Calculated properties

[r2SCAN] TmNi6Si4 [P-6m2, No. 187], (30-31) surface plane, non-spin-polarized: surface energy = 1.89 J/m^2
[r2SCAN] Hf3ZrC2 [R-3m, No. 166], (01-12) surface plane: surface energy = 1.92 J/m^2
[r2SCAN+rVV10] HfWSi [Pnma], (210) surface: surface energy = 2.64 J/m^2
[r2SCAN] Na2CaP4O12 [P4/nbm, No. 125], (0 0 1) surface plane: surface energy = 0.76 J/m^2
[r2SCAN+rVV10] TeSO4 [Cc, No. 9], (0 2 1) surface plane: surface energy = 0.63 J/m^2
[r2SCAN+U] CsCuO [Cmcm, No. 63], (1 1 0) surface plane: surface energy = 0.18 J/m^2
[r2SCAN] LaCoSb2 [P4/nmm, No. 129], (1 1 2) surface plane: surface energy = 0.90 J/m^2
[r2SCAN] FeAl2O4 [Fd-3m, No. 227], (3 3 1) surface plane (remark: may be polar): surface energy = 1.81 J/m^2